Simulation summary

cubic SrTe<sub>2</sub> (Pa-3, No. 205) by PET-MAD-S 1.6 (machine-learned potential) → E<sub>form</sub> -1.3 eV atom⁻¹
orthorhombic TaTiSi<sub>4</sub> (F222, No. 22) by PBE (remark: doubtful: it includes the strain energy of another functional's geometry) → E<sub>form</sub> -0.5 eV atom⁻¹
monoclinic Cd<sub>2</sub>Zn<sub>2</sub>SiGeS<sub>8</sub> (C2/m, No. 12) by r2SCAN → E<sub>form</sub> -0.6 eV atom⁻¹
Sc5AlIn2N8 (P2) by PBEsol → E<sub>form</sub> -1.4 eV atom⁻¹
alpha-GeSe (Pnma) by LDA → E<sub>form</sub> -0.2 eV atom⁻¹; vs expt.: formation enthalpy = -50.3 kJ/mol (298.15 K, fluorine combustion calorimetry)
orthorhombic Zr<sub>2</sub>CSi (Pmc2<sub>1</sub>, No. 26) by optB88-vdW (remark: doubtful: it includes the strain energy of another functional's geometry) → E<sub>form</sub> -0.5 eV atom⁻¹
Na4Mg4Sb3P (Cm) by MACE-MPA-0 (machine-learned potential) → E<sub>form</sub> -0.4 eV atom⁻¹
cubic Ge<sub>3</sub>As<sub>4</sub> (P-43m, No. 215) by r2SCAN → E<sub>form</sub> 0.0 eV atom⁻¹
orthorhombic Na<sub>2</sub>GeS<sub>3</sub> (Cmc2<sub>1</sub>, No. 36) by PBE → E<sub>form</sub> -0.8 eV atom⁻¹
monoclinic K<sub>2</sub>La<sub>2</sub>Si<sub>3</sub>CO<sub>12</sub> (Pm, No. 6) by PBEsol → E<sub>form</sub> -2.5 eV atom⁻¹
NbWTe4 (Cm, monoclinic) by vdW-DF-C09 (remark: doubtful: it includes the strain energy of another functional's geometry) → E<sub>form</sub> -0.2 eV atom⁻¹
orthorhombic CoPt<sub>2</sub>Ni (Cmmm, No. 65) by AM05 (remark: doubtful: it includes the strain energy of another functional's geometry) → E<sub>form</sub> -0.1 eV atom⁻¹
orthorhombic Na<sub>2</sub>MgSeS (I2<sub>1</sub>2<sub>1</sub>2<sub>1</sub>, No. 24) by LAK (remark: doubtful: the cell isn't fully relaxed) → E<sub>form</sub> -1.3 eV atom⁻¹
gamma-tellurium dioxide by SevenNet-0+D3(BJ) (machine-learned potential) → E<sub>form</sub> -1.1 eV atom⁻¹; vs expt.: TeO2 (P41212): formation enthalpy = -77.1 kcal/mol (298 K)
Al2In2BP5 (Cm) by PET-OMat-S (machine-learned potential) → E<sub>form</sub> -0.3 eV atom⁻¹
L12 PdCu<sub>3</sub> (Pm-3m, No. 221) by PBE → E<sub>form</sub> -0.1 eV atom⁻¹
rhombohedral BeSiP<sub>2</sub> (R3m, No. 160) by PBEsol → E<sub>form</sub> -0.3 eV atom⁻¹
tetragonal MgAg<sub>3</sub> (I4/mmm, No. 139) by revPBE+D3(BJ) (remark: doubtful: it includes the strain energy of another functional's geometry) → E<sub>form</sub> -0.2 eV atom⁻¹
trigonal In<sub>9</sub>Al<sub>2</sub>GaSe<sub>12</sub> (P31m, No. 157) by rev-vdW-DF2 (remark: doubtful: it includes the strain energy of another functional's geometry) → E<sub>form</sub> -0.5 eV atom⁻¹
monoclinic CdZnW<sub>2</sub>O<sub>8</sub> (P2, No. 3) by PBEsol → E<sub>form</sub> -1.9 eV atom⁻¹
CuCr2Se4 (Fd-3m) by PET-OMat-S (machine-learned potential) → E<sub>form</sub> -0.5 eV atom⁻¹
orthorhombic GaAlAs<sub>2</sub> (Pmn2<sub>1</sub>, No. 31) by LDA (remark: doubtful: it includes the strain energy of another functional's geometry) → E<sub>form</sub> -0.4 eV atom⁻¹
tetragonal W<sub>3</sub>MoO<sub>12</sub> (P4, No. 75) by PBE (remark: doubtful: it includes the strain energy of another functional's geometry) → E<sub>form</sub> -2.1 eV atom⁻¹
In2GaAs3 (P3m1) by PBE → E<sub>form</sub> -0.3 eV atom⁻¹